Q: What does LAK on r2SCAN geometries give for a Zn atom (neighbours O at 1.91, 1.98, 2.02 and 2.10 Å; nearest metal In at 2.91 Å; 2.51 Å from the defect) at an O vacancy (charge +2; the missing O was bonded to 1 In and 3 Zn; nearest metals Zn at 2.5 Å, In at 2.8 Å, Zn at 2.9 Å, Zn at 3.0 Å and Zn at 3.1 Å) in amorphous In-Zn mixed oxide with a molar In-to-Zn ratio of 1:2 (remark: such values missed their lab check; a learned potential made the glass)?
A: The ⁶⁷Zn NQCC (C_Q) is 55.3 MHz and the EFG tensor asymmetry is 0.27.

Task: estimate the DFT-r2SCAN result for a Zn atom (bonded to 4 O; 4.00 Å from the defect) at interstitial H (charge +1; as a hydroxyl; nearest metals Zn at 2.5 Å, In at 2.7 Å, Zn at 2.7 Å, In at 2.8 Å and Ga at 3.1 Å) in In-Ga-Zn oxide (amorphous, 2:3:1 metal atomic ratio) (remark: such values missed their lab check; a learned potential made the glass; includes a lasting rearrangement of the glass).
Answer: ⁶⁷Zn NQCC (C_Q) 20.6 MHz and EFG tensor asymmetry 0.22

Task: estimate the HSE06 on r2SCAN geometries result for a Zn atom (bonded to 4 O; 3.88 Å from the defect) at interstitial H (charge -1; as a hydroxyl; nearest metals In at 2.4 Å, In at 2.7 Å, In at 2.7 Å, In at 3.3 Å and In at 3.4 Å) in amorphous In-Zn mixed oxide with a molar In-to-Zn ratio of 2:1 (remark: such values missed their lab check; a learned potential made the glass; it may ionize in a larger cell; metals trap two of the electrons, and in HSE06 such forms are almost never as stable as charge +1).
Answer: ⁶⁷Zn NQCC (C_Q) 19.1 MHz

Q: What does HSE06 on r2SCAN geometries give for a Zn atom (bonded to 4 O at 1.97 to 2.04 Å) in amorphous In-Zn oxide (In:Zn = 1:5) (defect-free, quenched sample 3) (remark: such values missed their lab check; a learned potential made the glass)?
A: The ⁶⁷Zn NQCC (C_Q) is 20.6 MHz.

Q: What does HSE06 on r2SCAN geometries give for a Zn atom (bonded to 4 O at 1.86 to 2.30 Å) in amorphous Ga-Zn mixed oxide with a molar Ga-to-Zn ratio of 1:2 (quenched, defect-free, sample ID 6) (remark: such values missed their lab check; a learned potential made the glass; the sign means little, as η is near 1)?
A: The ⁶⁷Zn NQCC (C_Q) is 42.4 MHz.

Task: estimate the LAK on r2SCAN geometries result for a Zn atom (bonded to 4 O and 1 H; to 4 O without the defect; 1.90 Å from the defect) at an O vacancy holding one H (charge -1; as H on metal; the missing O was bonded to 2 Ga and 2 Zn; nearest metals Ga at 1.1 Å, Ga at 1.7 Å, Zn at 2.3 Å, Zn at 2.4 Å and Zn at 3.5 Å) in amorphous Ga-Zn oxide (Ga:Zn = 1:1) (remark: such values missed their lab check; a learned potential made the glass; metals trap two of the electrons).
Answer: ⁶⁷Zn NQCC (C_Q) 11.2 MHz

Task: estimate the DFT-r2SCAN result for a Zn atom (bonded to 5 O at 2.02 to 2.16 Å) in amorphous Ga-Zn mixed oxide with a molar Ga-to-Zn ratio of 5:1 (quenched, defect-free, sample ID 7) (remark: such values missed their lab check; a learned potential made the glass).
Answer: ⁶⁷Zn NQCC (C_Q) 25.4 MHz and EFG tensor asymmetry 0.22

Task: estimate the LAK on r2SCAN geometries result for a Zn atom (bonded to 4 O; 2.43 Å from the defect) at interstitial H (charge -1; as a hydroxyl; nearest metals Zn at 2.4 Å, Zn at 2.5 Å, Zn at 2.5 Å, Zn at 2.8 Å and Zn at 3.1 Å) in amorphous Ga-Zn mixed oxide with a molar Ga-to-Zn ratio of 1:5 (remark: such values missed their lab check; a learned potential made the glass; it may ionize in a larger cell; metals trap two of the electrons, and in HSE06 such forms are almost never as stable as charge +1).
Answer: ⁶⁷Zn NQCC (C_Q) -13.0 MHz